Simulation summary

DFT-LDA gives AgBr6CsInK (F-43m, cubic) (remark: doubtful: the cell and its end members may not have kept one structure) an energy of mixing from Cs2AgInBr6 and K2AgInBr6 in the Fm-3m structure of 0.537 meV/atom.